Within WC, cubic LiAlC4N4 in No. 215 is found to have an incompressibility of 25 GPa.
Within r²SCAN+D4, monoclinic C6H4ClNO in No. 4 is found to have a mean atomic volume of 11.6 Å3/atom.
rhombohedral ordered Cd0.5Zn0.5Te in No. 160 (-1% biaxial strain in the (0001) plane) was studied in DFT (PBEsol), where its strain along the (0001) plane normal equals 0.724 %.
monoclinic FePd2Ni in No. 10 (at 8 GPa) was studied in DFT (PBEsol), where its cell length a equals 4.451 angstrom, its b equals 2.643 angstrom, its length of lattice vector c equals 4.562 angstrom, its ρ_calc equals 10.79 g/cm3, its mean nearest-neighbour (NN) spacing equals 2.578 angstrom and its min. Pd–1NN distance equals 2.578 angstrom.
tetragonal Fe2PdAlC in No. 123 was studied in DFT-LDA (remark: doubtful; without LO-TO splitting), where its highest-frequency Γ mode without LO–TO splitting equals 695 cm⁻¹.
Within PBE0, monoclinic ordered Sn0.25Si0.75O2 in No. 5 is found to have a calculated energy band gap of 6.43 eV.
Within r²SCAN+rVV10, trigonal Pb2CdBeSe4 in No. 156 is found to have an electron band mass of 0.73 mₑ.
Within DFT (PBEsol), cubic Mn4Ir3PtSn4 in No. 215 (spins up-up-down-down) is found to have a magnetization M of 0.00 Bohr magnetons per atom.
C18H4Cl4Sb4S4 in P-1 was studied in rVV10, where its mean atomic volume equals 17.2 Å3/atom.
Within MN15, tetragonal Pb5MgSe3S3 in No. 123 (remark: doubtful) is found to have a calculated min. direct gap of 1.982 eV.
Within SG4, tetragonal NiAu8 in No. 139 is found to have a calculated energy band gap of 0.00 eV.
orthorhombic Mn4Cu3Al in No. 71 (at 3 GPa) was studied in DFT (r2SCAN), where its calculated energy band gap equals 0.00 eV.
Within DFT (r2SCAN), tetragonal NaZn2AlSe4 in No. 121 is found to have an elastic constant C13 of 45.44 GPa, an elastic constant C33 of 61.23 GPa, an elastic constant C44 of 25.93 GPa, an isotropic Poisson ratio (VRH) of 0.345, a longitudinal sound velocity v_l (polycrystalline) of 4.266 km s⁻¹ and a transverse sound velocity v_t of the polycrystalline aggregate of 2.076 km s⁻¹.
tetragonal Ir2Ni4Ga2C in No. 123 was studied in MACE-MPA-0 (machine-learned potential) (remark: without LO-TO splitting), where its highest-frequency Γ mode without LO–TO splitting equals 572 cm⁻¹.
Within MS-B86bl, rhombohedral Li3VSSe3 in No. 160 is found to have a formation enthalpy of -1.03 eV atom⁻¹.
cubic Rb2AgBiBr6 in No. 225 (-1% uniaxial strain along [111]) was studied in DFT (PBEsol), where its mean atomic volume equals 34.6 Å3/atom.
Within DFT (PBEsol), hexagonal La2PtAs2 in No. 194 (+1.5% biaxial strain in the (0001) plane) is found to have a calculated energy band gap of 0.00 eV.
monoclinic Co2Pd8Ga in No. 12 was studied in PBEsol+DMFT, where its largest paramagnetic-state d-shell local moment at long times equals 1.883 Bohr magnetons and its maximum equal-time d-shell moment equals 1.988 Bohr magnetons.
Within rev-vdW-DF2, Al2IBr in C2/m is found to have a hole conductivity effective mass (directional harmonic mean) of 0.269 mₑ.
monoclinic ZnPb2Sn3Te5Se in No. 8 was studied in PET-MAD-S 1.6 (machine-learned potential) (remark: without LO-TO splitting), where its highest-frequency Γ mode without LO–TO splitting equals 226 cm⁻¹.
monoclinic AsO2 in No. 12 was studied in optPBE-vdW (remark: doubtful), where its hole conductivity effective mass (directional harmonic mean) equals 0.965 mₑ.
orthorhombic PtZn7Ni in No. 42 was studied in WC, where its mean atomic volume equals 13.1 Å3/atom.
Cr3NbTi2N6 in P3m1 was studied in PET-OMat-S (machine-learned potential), where its incompressibility equals 232 GPa.
Within DFT (PBEsol), Ba2NiAs2 in I4/mmm is found to have a mean atomic volume of 32.0 Å3/atom.
LaCoZn3 in Pm-3m (at 5 GPa) was studied in optB88-vdW+SOC, where its density of states N(E) averaged over approximately E_F ± 0.2 eV equals 0.770 states/eV per atom and its largest atomic spin magnetic moment equals 0.001 Bohr magnetons.
Within SevenNet-0 (machine-learned potential), orthorhombic Cd7HgSeTe7 in No. 25 is found to have an incompressibility of 35 GPa.
orthorhombic C4H11NO2Te in No. 31 was studied in rVV10, where its calculated energy band gap equals 2.04 eV.
MoCr3Al2C2 in P3m1 (+1% biaxial strain in the (10-10) plane, other dimensions held) was studied in vdW-DF-C09, where its density of states N(E) averaged over approximately E_F ± 0.2 eV equals 0.787 states/eV per atom.
trigonal CaV2O6 in No. 162 was studied in CHGNet 0.3.0 (machine-learned potential), where its mean atomic volume equals 12.2 Å3/atom.
SrPdS2O in Cmcm was studied in r²SCAN+D3(BJ)-ATM, where its density of states N(E) averaged over approximately E_F ± 0.2 eV equals 0.411 states/eV per atom.
Within DFT (PBEsol), orthorhombic NbRuCoPt in No. 47 (+3% biaxial strain in the (001) plane) is found to have a calculated energy band gap of 0.00 eV.
Within rev-vdW-DF2, NiTaF6 in C2/m is found to have a largest atomic spin magnetic moment of 0.993 Bohr magnetons.